* Cu in Fm-3m, free-standing 0.48 nm diameter [111] nanowire, 10 atoms per repeat: r²SCAN (remark: this method missed its lab check on elements' work functions; partly reconstructed from the ideal cut; may not be converged in k-points) work function 4.29 eV
* ionizing electron–Ni(CO)2(PH3) collision in the gas phase that yields the Ni(CO)(PH3) cation, a neutral CO fragment and 2 free electrons: ωB97M-V//ωB97X-D3(BJ) (remark: not checked against measurements; unsure, as CCSD(T) disagrees; the double hybrid and the other functionals disagree) thermochemical threshold energy at 0 K 7.77 eV
* [Zn(C2H8N2)(OH)(H2O)3]+ (solvent: water), octahedral, singlet, ligand bound by 2 amine N; ligand, in any protonation state: ethylenediamine: B3LYP-D4/C-PCM with 12 explicit outer waters mean bond length from Zn to the ligand's amine N 2.163 Å, mean bond length from Zn to hydroxide 2.013 Å, mean bond length from Zn to water 2.255 Å, number of hydrogen bonds donated to the outer waters 7, number of hydrogen bonds accepted from the outer waters 4
* InGaZnO4 in P2/m, Ga on Zn's site next to interstitial O, with its cations ordered, in its lowest form at each charge: DD-r²SCAN (remark: the pair may not be bound; not checked against measurements) relaxation volume (charge +1, Fermi level at the valence band top) 12.4 Å³, relaxation volume (charge +1, Fermi level at the conduction band bottom) 16.1 Å³, slope of the formation energy with tensile biaxial strain in the (001) plane (charge +1, Fermi level at the valence band top) -12 meV/%, slope of the formation energy with tensile strain under uniaxial stress along [100] (charge +1, Fermi level at the valence band top) 12 meV/%
* gaseous imidazole: ωB97M-V without VV10//ωB97X-D3(BJ) dipole moment 3.77 D, mean static electronic polarizability 7.21 Å³
* β-Si3N4(0001) surface with 6.0 NH2 groups and 6.0 NH groups per nm², etch step (*N)2(*NH)Ge(NH2) + HF(g) + H2O(g) → (*N)2(*NH)GeF + H2O(g) + NH3(g) (HF replacing NH2, with H2O as the proton's relay; Ge in place of the reacting Si atom), 1.50 nm² surface cell: transition-state theory on HSE06-D3(BJ)//r²SCAN+rVV10 with a ωB97M-V cluster correction (remark: r2SCAN+rVV10 missed its lab check on barriers) log10 of the rate constant of crossing the barrier in s⁻¹ (from the adsorbed state, 25 °C) -2.0, log10 of the rate constant of crossing the barrier in s⁻¹ (from the adsorbed state, 250 °C) 4.1, log10 of the rate constant of crossing the barrier in s⁻¹ (from the adsorbed state, 600 °C) 7.3
* monoclinic ZrO2 in P21/c, S_O, O site with 3 Zr ligands, mean bond length 2.09 Å, net spin moment 0 μB when the charge is +2 and 1 μB when it is +1: HISS (remark: it has rearranged away from the named sites; a lower electronic state was found; one charge is never the lowest (negative U); such barriers missed their lab check, and real ones can be far lower) classical capture barrier from the configuration-coordinate curves (electron capture at charge +2) 0.20 eV, Marcus capture barrier (electron capture at charge +2) 0.01 eV
* aqueous equilibrium C6H21N4³⁺ ⇌ C6H20N4²⁺ + H⁺, ligand, in any protonation state: triethylenetetramine: PBE0-D3(BJ)/SMD//B3LYP-D4 with no outer waters and a literature proton hydration energy (remark: the same calculation in ωB97M-V/SMD missed its lab check; the method's mean absolute error on like measurements is 3.8 log units) pKa at 25 °C 5.3
* freestanding (111)-oriented monoclinic HfO2 (P21/c) thin film with a thickness of 2 cation layers, each surface carrying 4 added H2O per 49 Å²: HSE06 on r²SCAN+rVV10 geometries (remark: not checked against measurements) energy relative to the bulk monoclinic (P21/c) phase and free H2O at 0 K -55.8 meV per cation
* bare (110)-oriented molybdenum surface, surface Mo atom (bonded to 10 Mo, and to Al of the adsorbate; 0.1 Å below the adsorbate-free surface's top heavy atom) beside intact adsorbed AlCl3, surface coverage 0.89 nm⁻²: r²SCAN+rVV10 (remark: at best metastable, as a reacted form is lower) shortest bond length Mo-Mo 2.60 Å, longest bond length Mo-Mo 3.21 Å, bond length Mo-Al (to the adsorbate) 2.60 Å
* methylated amorphous SiO2 with 2.8 Si-CH3/nm² and 1.4 OH/nm² (model of SiOCH), reaction O-[C3H9Si]* + AlEt3 → O-AlEt2* + [C3H9Si]Et (AlEt3 = triethylaluminium) at a full inhibitor layer of (dimethylamino)trimethylsilane (bound by SiMe3(NMe2) + H* → SiC3H9* + C2H7N; 0.7 per nm²), 1.45 nm² supercell: HSE06-D3(BJ)//r²SCAN+rVV10 (remark: not checked against measurements; one patch of a glass that a learned potential made; the slab may have a lower form) transition-state energy (relative to the separated reactants) 0.80 eV, activation barrier (from the adsorbed state) 1.62 eV, reaction energy (from the separated reactants to the adsorbed products) -1.14 eV, reaction energy (from the separated reactants to the separated products) -0.67 eV
* gaseous GaMe2(OH2)⁻, singlet, in loosely held pieces, anion of: aquadimethylgallium: ωB97X-D3(BJ) shortest Ga-C distance 2.079 Å, Ga-O distance 3.576 Å
* cyclo[CH(SiI)CHCHCHCH] ring on Si-terminated WSi2(112) (tetragonal phase): rev-vdW-DF2 shortest bond from adsorbate Si to surface Si 2.35 Å, shortest bond from adsorbate Si to surface W 2.57 Å, shortest bond from adsorbate C to surface Si 1.95 Å, I-Si bond length within the adsorbate 2.54 Å, Si-C bond length within the adsorbate 1.94 Å, longest C-C bond length within the adsorbate 1.56 Å
* the reaction SiF3CH3* → SiF2CH3* + F* on Si-terminated tetragonal MoSi2(112) precovered with 14.5 F per nm², 1.24 nm² cell: harmonic transition-state theory on optB88-vdW//rev-vdW-DF2 (remark: the same calculation in rev-vdW-DF2 missed its lab check on clean surfaces' barriers; the layer has a lower arrangement that the search missed; the surface itself rearranges; counts from the reactant's rearranged layer; the top may be too high, as its layer is in a higher form than the reactant's; may include a further rebuilding of the surface) log10 of the reaction probability per collision from the gas (300 °C, if the layer doesn't block it) -20.7
* isolated Be⁰–Fe⁰ atom pair, pair potential normalized to the Coulomb repulsion of the bare nuclei, lowest electronic state obtained: scalar-relativistic r²SCAN (remark: not checked against measurements) screening function (0.8 Å apart) 0.0236, screening function (0.9 Å apart) 0.0155, screening function (1 Å apart) 0.0104, screening function (1.1 Å apart) 0.00720, screening function (1.2 Å apart) 0.00498, screening function (1.3 Å apart) 0.00314
* gas-phase dissociation SiH2F(NsBu2)⁺ → SiHF(NsBu2) + H⁺: ωB97M-V//ωB97X-D3(BJ) (remark: not checked against measurements) dissociation energy at 0 K 9.54 eV
* In-Zn-O in the amorphous phase (In:Zn at. ratio 1:1), In atom (bonded to 6 O; 3.48 Å from the defect) at interstitial H (charge -1; as a hydroxyl; nearest metals In at 2.6 Å, In at 2.6 Å, Zn at 2.7 Å, In at 2.7 Å and In at 2.9 Å): r²SCAN (remark: not checked against measurements; a learned potential made the glass; it may ionize in a larger cell; metals trap two of the electrons, and in HSE06 such forms are almost never as stable as charge +1; without the cell's charged background, about 0.2 eV higher per unit of positive charge; with the core hole its sign may differ) initial-state In 1s binding-energy shift (relative to its element's mean in the defect-free film) -0.01 eV, initial-state In 1s binding-energy shift (relative to the same atom without the defect) -0.05 eV
* In-Ga-O in the amorphous phase (In:Ga at. ratio 3:1), In atom (bonded to 5 O; 3.74 Å from the defect) at an O vacancy (charge 0; the missing O was bonded to 2 In and 1 Ga; nearest metals Ga at 1.6 Å, In at 2.2 Å, In at 2.6 Å, Ga at 3.0 Å and In at 3.6 Å): r²SCAN (remark: such values missed their lab check, which had only other elements; a learned potential made the glass; the sign means little, as η is near 1) quadrupole coupling C_Q of ¹¹⁵In -333 MHz, field-gradient asymmetry η 0.99
* phosphosilicate glass (P/Si molar ratio 0.125, simulated as Si32P4O74), reaction P-O + HCl → P-Cl + H-O of one molecule with one P-O bond, in the product state for a representative 1.56 Å P–O bond, attacked P coordinated by 4 O, leaving O by 1 P and 1 Si at 144° to the bond: r²SCAN+rVV10 (remark: the glass is a bond-switching model) Bader charge of the attacked P 3.56 e, Bader charge of the leaving O -1.47 e, Bader charge of the molecule's Cl -0.63 e, Bader charge of the transferred H 0.67 e
* bare (0001) surface of α-Al2O3, surface O atom (bonded to 3 Al, and to Mo of the adsorbate; level with the adsorbate-free surface's top heavy atom; one of 2 alike) beside reacted MoF6 (split into F4Mo (on Al and O) and 2 × F (on Al)), surface coverage 0.73 nm⁻²: r²SCAN+rVV10 (remark: other products may be lower) shortest bond length O-Al 1.94 Å, longest bond length O-Al 2.09 Å, bond length O-Mo (to the adsorbate) 2.08 Å
* amorphous In-Ga-Zn oxide (In:Ga:Zn = 3:1:1), O atom (bonded to 3 In and 1 Zn; 2.78 Å from the defect) at an O vacancy holding two H (charge +2; as one H on metal and a hydroxyl; the missing O was bonded to 1 In and 3 Zn; nearest metals In at 2.0 Å, Zn at 2.1 Å, Zn at 2.3 Å, Zn at 2.8 Å and Zn at 3.1 Å): r²SCAN (remark: not checked against measurements; a learned potential made the glass; without the cell's charged background, about 0.2 eV higher per unit of positive charge; with the core hole its sign may differ) initial-state O 1s binding-energy shift (relative to its element's mean in the defect-free film) 0.03 eV, initial-state O 1s binding-energy shift (relative to the same atom without the defect) 0.06 eV
* hydrogen interstitial defect in amorphous In-Ga-Zn oxide of metal composition In:Ga:Zn = 1:2:1, q = -1, hydroxyl site: O coordinated by Zn (1.98 Å), Zn (2.02 Å), In (2.24 Å), next O 1.62 Å away from H: r²SCAN (remark: a learned potential made the glass; this method's wavenumbers just missed their lab check) harmonic O-H stretch wavenumber 3072 cm-1, O-H bond length 0.997 Å, Bader charge of H 0.62 e
* a-InGaZnO (In:Ga:Zn = 1:1:4), O atom (bonded to 2 In, 1 Ga and 1 Zn; 3.93 Å from the defect) at an O vacancy holding two H (charge 0; as two H on metals; the missing O was bonded to 1 In and 3 Zn; nearest metals Zn at 1.9 Å, Zn at 2.1 Å, Zn at 2.3 Å, In at 2.6 Å and Zn at 3.1 Å): r²SCAN (remark: not checked against measurements; a learned potential made the glass; with the core hole its sign may differ) initial-state O 1s binding-energy shift (relative to its element's mean in the defect-free film) 0.02 eV, initial-state O 1s binding-energy shift (relative to the same atom without the defect) -0.03 eV
* reaction 2 NH2* → NH3* + NH* on Hf/N-terminated HfN(100): RPBE//rev-vdW-DF2 (remark: the program warned about an electronic state; the top lies below the separated reactants or products) activation barrier from the separately adsorbed reactants 0.53 eV